Calculated properties

Q: What does binary-encounter-Bethe (BEB) theory on G0W0 levels//ωB97X-D3(BJ) give for gaseous Si(OMe)3(O2CH) (name: (formato)trimethoxysilane) (remark: not checked against measurements)?
A: The total electron-impact ionization cross section at 100 eV is 21.3 Å², the total electron-impact ionization cross section at 200 eV is 17.8 Å², the total electron-impact ionization cross section at 500 eV is 10.9 Å² and the total electron-impact ionization cross section at 1000 eV is 6.68 Å².

Q: What does HSE06 hybrid DFT give for a B-site vacancy complexed with an interstitial H atom (V_B–Hᵢ) in BN in F4̄3m, No. 216 (charge 0, spin 1, about C3v symmetry, nucleus: N with 4 B at 1.56 to 1.58 Å, 2.45 Å from the atom with the most spin, mean of 3 alike)?
A: The principal component of A(¹⁴N) with the smallest absolute value is 1.57 MHz, the ¹⁴N HFC principal value A_ii (second largest in magnitude) is 1.60 MHz, the principal ¹⁴N hyperfine coupling constant of largest magnitude is 4.85 MHz and the part of the ¹⁴N hyperfine constant a_iso due to core-electron spin polarization is -0.98 MHz.

Q: What does r2SCAN+rVV10//rev-vdW-DF2 give for the splitting of surface-bound SiH₄ into adsorbed SiH₃ and one hydrogen adatom on the silicon-terminated (112) face of tetragonal MoSi₂ precovered with 16.9 fluorine atoms per square nanometer (1.24 nm² cell) (remark: not checked against measurements; the surface itself rearranges; the layer rearranges into a higher form than its reference, and a lower one may exist; the layer has a lower arrangement that the search missed; may include a further rebuilding of the surface)?
A: The reaction energy with each species adsorbed separately is 0.42 eV.

Q: What does RPBE give for S grain boundary diffusion along the Σ9 (221)[11̄0] symmetric tilt boundary in fcc Rh (remark: the same calculation in r2SCAN missed its lab check)?
A: The ΔE_sub of S relative to the most stable S state there is 0.29 eV, the energy difference between the substitutional S–vacancy pair on Rh sites and the most stable state of S there is 1.01 eV and the relative energy of the S interstitial or interstitialcy, referenced to the most stable S state there is 0.00 eV.

Task: estimate the GGA-PBEsol result for yttrium- and silicon-doped Pca2_1 ZrO₂ with the two dopants on 12.5% and 6.25% of the cation sites respectively and 3.12% of the O sites vacant for charge compensation (stress-free, one quasi-random Zr26Y4Si2O62 cell, single domain, axis 1 the long one and 3 along the polarization as counted from fluorite) (remark: not checked against measurements).
Answer: second-order elastic constant C11 298 GPa, second-order elastic constant C22 345 GPa, second-order elastic constant C33 336 GPa, second-order elastic constant C23 117 GPa, second-order elastic constant C13 103 GPa and second-order elastic constant C12 123 GPa

Q: What does DD-PBE0 on HSE06 geometries give for interstitial Re in diamond cubic Si in Fd-3m (charge 0, spin 1/2, about D2 symmetry, nucleus: Si with 4 Si at 2.35 to 2.36 Å, 4.5 Å from the atom with the most spin, mean of 4 alike, the lower in axial coupling's size of 2 such) (remark: the isotropic part lacks core polarization)?
A: The isotropic part of the ²⁹Si hyperfine tensor is -11.2 MHz and the ²⁹Si anisotropic hyperfine parameter b (with A∥ = a + 2b) is -0.46 MHz.

Q: What does r2SCAN with semicore states give for an In atom (bonded to 6 O at 2.08 to 2.60 Å) in a-In–Ga–Zn–O with cation ratio In:Ga:Zn = 10:1:1 (defect-free, quenched sample 6) (remark: such values missed their lab check, which had only other elements; a learned potential made the glass; the sign means little, as η is near 1)?
A: The C_Q(¹¹⁵In) is -216 MHz.

Task: estimate the optB86b-vdW on r2SCAN geometries result for Ru diffusing by the vacancy mechanism in ZrSi₂ in Cmcm, No. 63 (on Zr's site, paired with a vacancy of Zr, axes c < a < b) (remark: not checked against measurements; activation energies built on it missed their lab check).
Answer: activation energy for migration in the [100] direction 3.53 eV, upper bound on E_m for in-plane migration in (010) 3.78 eV, upper limit on the migration energy for diffusion in all three dimensions 5.11 eV and E_saddle,max (solute hops) − E_min (solute–vacancy pair) 3.53 eV

Q: What does r2SCAN meta-GGA give for Al interstitial in a-As₂Se₃ (charge +1, mean over cells' lowest sites) (remark: this method missed its lab check; a learned potential made the glass; the guest binds to a flaw of the glass in some cells)?
A: The nearest-neighbor distance of Al is 2.38 angstrom.

Task: estimate the r2SCAN on r2SCAN+rVV10 geometries result for an Al atom (in AlCl2; bonded to 2 Cl, and to 3 Ta of the surface) of the adsorbed product of the step AlCl3 → AlCl2* + Cl* on clean Ta(110) surface (coverage 0.81 per nm²) (remark: the product may have lower forms).
Answer: Bader atomic charge q(Al) in the electronic ground state 1.12 e, final-state Bader charge of Al, including the core-hole charge 0.57 e and adsorbate Bader electron gain in the core-hole state (overstates charge transfer) 1.34

Task: estimate the PBEsol ΔSCF on r2SCAN geometries result for an O atom (bonded to 2 Hf at 2.00 to 2.07 Å and 1 Mo at 2.20 Å; 2.8 Å from the defect's centre; 2.0 Å into the monoclinic HfO2(010) from the electrode's outer plane) at Si on Mo's site (0.4 Å into the electrode from the electrode's outer plane) in a stack of Mo(110)/monoclinic HfO₂(010)/Mo(110) with an excess of 5.6 O atoms nm⁻² (remark: atoms' shifts narrowly missed their lab check; one small model of the interface; includes a wider rearrangement of the stack; the oxide's binding energies are probably too high).
Answer: Fermi-level-referenced O 1s binding energy (calibrated with one measured line) 530.35 eV

Q: What does HSE06 hybrid DFT give for an N atom (bonded to 3 Si at 1.67 to 1.79 Å; 3.3 Å from the defect's centre; 4.1 Å into the amorphous Si3N4 from the interface) at a Si dangling bond (backed by three N) with B in place of the Si (charge 0; 6.6 Å into the amorphous Si3N4 from the interface) in a stack of SiO2 on Si3N4 (remark: one small model of the interface)?
A: The IAO partial charge on N in the ground state is -1.12 e.

Q: What does optB88-vdW//rev-vdW-DF2 give for H₂* + Cl* → HCl* + H* on Co/Si-terminated CoSi(100) with a Cl precoverage of 8.5 per nm² (1.17 nm² cell) (remark: the same calculation in rev-vdW-DF2 missed its lab check on clean surfaces' barriers; the surface itself rearranges; the layer rearranges into a higher form than its reference, and a lower one may exist; the barrier may be too high, as the path starts above the reactants' lowest state)?
A: The barrier height from the separately adsorbed reactants is 0.87 eV.

Q: What does rev-vdW-DF2 give for subsurface interstitial N under the Mo(100) surface (1.3 N atoms/nm², most stable site up to 2.15 Å deep) (remark: run without spin, though it may be magnetic)?
A: The ν_min(N) (lowest of 3 modes, fixed host) is 402 1/cm, the median of the three nitrogen vibration frequencies in the rigid-lattice approximation is 404 1/cm and the highest of the three vibrational frequencies of N (host atoms fixed) is 737 1/cm.

Q: What does LAK on r2SCAN geometries give for a Ga atom (bonded to 5 O at 1.83 to 2.08 Å) in amorphous Ga-Zn mixed oxide with a molar Ga-to-Zn ratio of 2:1 (defect-free, quenched sample 3) (remark: such values missed their lab check; a learned potential made the glass)?
A: The ⁷¹Ga C_Q is -17.4 MHz.

Q: What does HSE06 hybrid DFT give for interstitial O near the a-Al₂O₃/a-InGaZn₄O₇ interface (0.7 Å into the amorphous Al2O3 from interface 1, bonded to 1 Al + 3 Zn at charge +1, bonded to 1 Al + 1 Ga + 1 Zn at charge -2) (remark: one site in one model; the defect moves or rebonds away from this site; its depth differs with its charge)?
A: The net spin magnetic moment in charge state +1 is 1 Bohr magnetons, the distance from the O atom to its nearest bonded neighbor, Al, in the +1 charge state is 1.803 angstrom, the IAO-based partial atomic charge on O at total charge +1 is -1.17 e and the largest atomic Hirshfeld spin population, on O, charge state +1 is 0.52 Bohr magnetons.